According to PBE0-D3(BJ)//ωB97X-D3(BJ), the gas-phase dissociative electron attachment e⁻ + W(OMe)2 → W(OMe)⁻ + OCH3 (remark: not checked against measurements; a ground state's spin is unsure) has a thermochemical threshold at 0 K of 4.22 eV. At the B2GP-PLYP-D3(BJ)//ωB97X-D3(BJ) level, free-electron attachment to vapor-phase HfF$_3$(NH$_3$) releasing one fluorine atom and leaving HfF$_2$(NH$_3$)⁻ as a loosely bound adduct of its fragments (remark: not checked against measurements) shows a thermochemical threshold at 0 K of 6.56 eV. According to CCSD(T)//ωB97X-D3(BJ), the gas-phase dissociative ionization e⁻ + AgCl(CNMe) → AgCl⁺ + CNMe + 2 e⁻ (CNMe: methyl isocyanide) (remark: not checked against measurements) has a thermochemical threshold at 0 K of 11.63 eV. At the r2SCAN-D4//ωB97X-D3(BJ) level, the gas-phase ion-pair formation e⁻ + NFCl2 → NFCl⁺ + Cl⁻ + e⁻ (remark: not checked against measurements) shows a thermochemical threshold at 0 K of 8.60 eV. At the ωB97M-V//ωB97X-D3(BJ) level, the gas-phase dissociative ionization e⁻ + Ni(CO)3(CNMe) → Ni(CO)3⁺ + CNMe + 2 e⁻ (CNMe: methyl isocyanide) (remark: not checked against measurements; far from the other functionals; the double hybrid and the other functionals disagree) shows a thermochemical threshold at 0 K of 8.67 eV. According to r2SCAN-D4//ωB97X-D3(BJ), the gas-phase dissociative ionization e⁻ + ScEtCl2 → ScCl2 + C2H5⁺ + 2 e⁻ (remark: not checked against measurements) has a thermochemical threshold at 0 K of 11.10 eV. At the CCSD(T)//ωB97X-D3(BJ) level, the gas-phase dissociative ionization e⁻ + WH2F2 → WHF2⁺ + H + 2 e⁻ (remark: not checked against measurements; a ground state's spin is unsure) shows a thermochemical threshold at 0 K of 11.13 eV. According to r2SCAN-D4//ωB97X-D3(BJ), the gas-phase dissociative electron attachment e⁻ + Zr(iPr)Cl3 → Zr(iPr)Cl2⁻ (rearranged) + Cl (remark: not checked against measurements; a ground state's spin is unsure) has a thermochemical threshold at 0 K of 4.23 eV. At the ωB97M-V//ωB97X-D3(BJ) level, the gas-phase dissociative electron attachment e⁻ + ZnMe(Me-amd) → Zn(Me-amd) + CH3⁻ (Me-amd: N,N'-dimethylacetamidinato) (remark: not checked against measurements) shows a thermochemical threshold at 0 K of 3.13 eV. At the CCSD(T)//ωB97X-D3(BJ) level, the gas-phase dissociative electron attachment e⁻ + SbO(OH) → SbO + OH⁻ (remark: not checked against measurements) shows a thermochemical threshold at 0 K of 1.91 eV. According to CCSD(T)//ωB97X-D3(BJ), the gas-phase dissociative ionization e⁻ + SnH2(OMe2) → SnH2 + Me2O⁺ + 2 e⁻ (remark: not checked against measurements) has a thermochemical threshold at 0 K of 10.58 eV. According to CCSD(T)//ωB97X-D3(BJ), the SiFClI⁺ + I + 2e⁻ channel in electron ionization of gaseous SiFClI$_2$ (remark: not checked against measurements) has a thermochemical threshold at 0 K of 10.83 eV. According to r2SCAN-D4//ωB97X-D3(BJ), the gas-phase ion-pair formation e⁻ + GeCl2(NMe2) → GeCl2⁻ + NMe2⁺ + e⁻ (remark: not checked against measurements; a ground state's spin is unsure; the ion is taken intact, though it has a lower isomer) has a thermochemical threshold at 0 K of 8.35 eV. According to B2GP-PLYP-D3(BJ)//ωB97X-D3(BJ), the gas-phase dissociative electron attachment e⁻ + SnH3(NEt2) → SnH3⁻ + NEt2 (remark: not checked against measurements) has a thermochemical threshold at 0 K of 0.76 eV. According to r2SCAN-D4//ωB97X-D3(BJ), the gas-phase dissociative ionization e⁻ + Co(tBu-dad) → Co + tBu-dad⁺ + 2 e⁻ (tBu-dad: 1,4-di-tert-butyl-1,4-diazabutadiene) (remark: not checked against measurements; a ground state's spin is unsure) has a thermochemical threshold at 0 K of 10.37 eV. According to ωB97M-V//ωB97X-D3(BJ), the gas-phase dissociative ionization e⁻ + ZnMe(hmds) → ZnMe⁺ + hmds + 2 e⁻ (hmds: bis(trimethylsilyl)amido) (remark: not checked against measurements) has a thermochemical threshold at 0 K of 11.32 eV.